Task: estimate the r2SCAN+rVV10 result for C11H13N2O5PZn (P21).
Answer: field gradient Vzz (Zn) -2.80 ×10²¹ V/m², field gradient's asymmetry (Zn) 0.67, quadrupole coupling size (Zn) 8.25 MHz, highest NQR line (Zn) 2.30 MHz, field gradient Vzz (P) -1.28 ×10²¹ V/m² and field gradient's asymmetry (P) 0.87

Q: What does DFT-r2SCAN give for MgNiRh2B (P4/mmm)?
A: The net magnetic moment is 0.17 μB/atom.

Task: estimate the DFT-r2SCAN result for MgSc2 (P-3m1).
Answer: field gradient Vzz (Sc) 0.64 ×10²¹ V/m², field gradient's asymmetry (Sc) 0.00, quadrupole coupling size (Sc) 3.42 MHz, highest NQR line (Sc) 0.733 MHz, field gradient Vzz (Mg) -1.67 ×10²¹ V/m² and field gradient's asymmetry (Mg) 0.00

Q: What does DFT-r2SCAN give for Pd3Ti2Sb (C2/m)?
A: The states at the Fermi level per eV per atom of its element (Ti 3d) is 1.37, the states at the Fermi level per eV per atom of its element (Pd 4d) is 0.33, the states at the Fermi level per eV per atom of its element (Sb 5s) is 0.068 and the states at the Fermi level per eV per atom of its element (Sb 5p) is 0.13.

Q: What does r2SCAN+rVV10 shifted to the HSE06 gap give for UHg3Se2Cl6 (C2/m)?
A: The calculated onset above band gap is 0.65 eV, the onset of direct absorption at 10 per μm is 4.36 eV, the direct absorption at 589 nm is 0.00 per μm and the efficiency of an ideal solar cell 0.5 μm thick by direct absorption is 4.5 %.

Task: estimate the DFT-r2SCAN result for ZnNiY2 (Amm2).
Answer: formation energy -0.34 eV/atom

Task: estimate the DFT-r2SCAN result for TiZrY (Pmmn).
Answer: net magnetic moment 0.00 μB/atom

Q: What does DFT-r2SCAN give for CrInCoS3 (P21/m)?
A: The states at the Fermi level per eV per atom of its element (Co 3d) is 0.30, the states at the Fermi level per eV per atom of its element (In 5s) is 0.032, the states at the Fermi level per eV per atom of its element (In 5p) is 0.016, the states at the Fermi level per eV per atom of its element (Cr 3d) is 0.068 and the states at the Fermi level per eV per atom of its element (S 3p) is 0.13.